First-principles data

At the DFT (r2SCAN) level, GaPdSc (P-6m2) shows a basal-plane ρλ of 14.87 10⁻¹⁶ Ω m² and a c-axis resistivity–mean free path product of 9.202 10⁻¹⁶ Ω m². According to DFT-PBEsol, IrTi3Zr2 (R-3m) has a basal-plane ρλ of 16.28 10⁻¹⁶ Ω m², a c-axis resistivity–mean free path product of 13.25 10⁻¹⁶ Ω m², a Voigt-Reuss-Hill Poisson ratio ν_VRH of 0.327, a longitudinal sound velocity vl (polycrystalline) of 5.263 km s⁻¹, a transverse sound velocity vt of the polycrystalline aggregate of 2.670 km s⁻¹ and a Debye temperature from elastic constants of 341.5 K. According to DFT (r2SCAN), InZn2Rh (I-4m2) has a basal-plane ρλ of 12.09 10⁻¹⁶ Ω m² and a c-axis resistivity–mean free path product of 19.22 10⁻¹⁶ Ω m². According to DFT-PBEsol, Rh2CaMgGe2 (P4mm) has a basal-plane ρλ of 17.59 10⁻¹⁶ Ω m², a c-axis resistivity–mean free path product of 19.57 10⁻¹⁶ Ω m², a Voigt-Reuss-Hill Poisson ratio ν_VRH of 0.285, a longitudinal sound velocity vl (polycrystalline) of 4.622 km s⁻¹, a transverse sound velocity vt of the polycrystalline aggregate of 2.534 km s⁻¹ and a Debye temperature from elastic constants of 318.4 K. According to DFT (r2SCAN), Zr2ZnGe (P4/mmm) has a basal-plane ρλ of 8.201 10⁻¹⁶ Ω m² and a c-axis resistivity–mean free path product of 23.98 10⁻¹⁶ Ω m². According to DFT (r2SCAN), MgTaRh2 (P4/mmm) (on the lattice of MgWRh2) has a basal-plane ρλ of 6.658 10⁻¹⁶ Ω m² and a c-axis resistivity–mean free path product of 6.086 10⁻¹⁶ Ω m². At the DFT (r2SCAN) level, AuBa2Sb (P4/mmm) shows a basal-plane ρλ of 87.74 10⁻¹⁶ Ω m² and a c-axis resistivity–mean free path product of 20.52 10⁻¹⁶ Ω m². According to r2SCAN+rVV10, CoCuSn2 (P-3m1) has a basal-plane ρλ of 7.428 10⁻¹⁶ Ω m² and a c-axis resistivity–mean free path product of 17.91 10⁻¹⁶ Ω m². At the DFT-PBEsol level, BaSrAgZn (R3m) shows a basal-plane ρλ of 16.24 10⁻¹⁶ Ω m², a c-axis resistivity–mean free path product of 24.84 10⁻¹⁶ Ω m², a Voigt-Reuss-Hill Poisson ratio ν_VRH of 0.306, a longitudinal sound velocity vl (polycrystalline) of 2.551 km s⁻¹, a transverse sound velocity vt of the polycrystalline aggregate of 1.350 km s⁻¹ and a Debye temperature from elastic constants of 136.1 K. At the DFT-PBEsol level, hexagonal close-packed titanium shows a basal-plane ρλ of 12.40 10⁻¹⁶ Ω m² and a c-axis resistivity–mean free path product of 9.699 10⁻¹⁶ Ω m². At the DFT-PBEsol level, Ag2ZnPt (P4mm) (using the PtAuAg2 cell parameters) shows a basal-plane ρλ of 9.674 10⁻¹⁶ Ω m² and a c-axis resistivity–mean free path product of 10.89 10⁻¹⁶ Ω m². At the SG4 level, ZnAl (I4_1/amd) shows a basal-plane ρλ of 5.771 10⁻¹⁶ Ω m² and a c-axis resistivity–mean free path product of 6.445 10⁻¹⁶ Ω m².